Computed values

Compound  Space group  System  Theory  Result
Ir3Ni  R-3m  -  DFT-HSE06  density of states within about 0.2 eV of the Fermi level 0.590 states/eV per atom; spin polarisation near the Fermi level -3.31 %; largest spin moment on one atom 1.150 μB
WAl4  No. 87  -  DFT-r2SCAN  density of states within about 0.2 eV of the Fermi level 0.469 states/eV per atom; Drude plasma energy (mean over directions) 3.451 eV; Drude plasma energy (in the basal plane) 3.385 eV; Drude plasma energy (along c) 3.580 eV; resistivity times mean free path, ρλ (mean over directions) 17.08 10⁻¹⁶ Ω m²; resistivity times mean free path, ρλ (in the basal plane) 17.18 10⁻¹⁶ Ω m²
SrLaPdIn  No. 216  -  DFT-r2SCAN  density of states within about 0.2 eV of the Fermi level 0.769 states/eV per atom; mean Fermi velocity 4.207 10⁵ m/s; Drude plasma energy (mean over directions) 4.052 eV; resistivity times mean free path, ρλ (mean over directions) 15.77 10⁻¹⁶ Ω m²
LaRu2RhB2  No. 65  in the YRu2RhB2 lattice  revTPSS  density of states within about 0.2 eV of the Fermi level 0.472 states/eV per atom
Mg3CuGa2Al3  No. 189  -  DFT-PBEsol  density of states within about 0.2 eV of the Fermi level 0.301 states/eV per atom
NbCr2C2  No. 166  uniaxial [1-100] strain of +1.5%, laterally clamped  DFT-PBEsol  density of states within about 0.2 eV of the Fermi level 0.937 states/eV per atom; energy relative to the unstrained cell 3.405 meV/atom; uniaxial stress, positive in tension 6.705 GPa
LaScNi2Sn2  No. 164  -  HISS+SOC  density of states within about 0.2 eV of the Fermi level 0.296 states/eV per atom
Ta2AlC MAX phase  P63/mmc  -  DFT-HSE06  density of states within about 0.2 eV of the Fermi level 0.281 states/eV per atom
LaCo2Si2  No. 139  in the LaOs2Si2 lattice  WC  density of states within about 0.2 eV of the Fermi level 0.763 states/eV per atom; spin polarisation near the Fermi level 22.77 %; largest spin moment on one atom 0.554 μB
Lu5In  No. 123  -  DFT-HSE06  density of states within about 0.2 eV of the Fermi level 1.107 states/eV per atom; shear modulus (Hill average) 15.27 GPa; Young's modulus (Hill average) 41.19 GPa; elastic constant C11 77.52 GPa; elastic constant C12 25.32 GPa; elastic constant C13 37.65 GPa
ZrSe  No. 194  -  DFT-r2SCAN  density of states within about 0.2 eV of the Fermi level 0.378 states/eV per atom; Drude plasma energy (mean over directions) 3.308 eV; Drude plasma energy (in the basal plane) 3.265 eV; Drude plasma energy (along c) 3.391 eV; resistivity times mean free path, ρλ (mean over directions) 24.82 10⁻¹⁶ Ω m²; resistivity times mean free path, ρλ (in the basal plane) 25.71 10⁻¹⁶ Ω m²
Au2Cd  No. 71  -  DFT-r2SCAN  density of states within about 0.2 eV of the Fermi level 0.279 states/eV per atom; mean Fermi velocity 13.74 10⁵ m/s; shear modulus (Hill average) 19.91 GPa; Young's modulus (Hill average) 56.59 GPa; Poisson's ratio (Hill average) 0.421; longitudinal speed of sound in a polycrystal 3.096 km/s